First-principles data

GGA-PBE run on LiHO (Pmc21) (remark: doubtful) finished: hole mass (harmonic mean over directions) = 2.026 m_e
DFT-LDA run on Si3GeP4SeO (P1) (remark: doubtful) finished: hole mass (harmonic mean over directions) = 0.264 m_e
GGA-PBE run on Pb2TiSnO6 (P4/mmm) finished: hole mass (harmonic mean over directions) = 0.454 m_e
GGA-PBEsol run on ordered W0.75Mo0.25O3 (P4/mmm) (remark: doubtful: the gap is so narrow that the bands may be inverted) finished: hole mass (harmonic mean over directions) = 1.742 m_e
r2SCAN+rVV10 run on ordered GaSe0.75S0.25 (Cm) finished: hole mass (harmonic mean over directions) = 0.353 m_e
GGA-PBEsol run on Y2Al3B3N8 (Pm), same cell size and shape as In2Al3B3N8 finished: hole mass (harmonic mean over directions) = 1.991 m_e
mBJ run on caesium silver indium chloride double perovskite, ε = +2% along [111], all other strain components zero (remark: doubtful) finished: hole mass (harmonic mean over directions) = 0.967 m_e
GGA-PBEsol run on BaPbF4 (R-3m) (remark: doubtful) finished: hole mass (harmonic mean over directions) = 7.703 m_e